Simulation summary

O5PW in P2_12_12_1 | r²SCAN+U | magnetisation: 0.12 T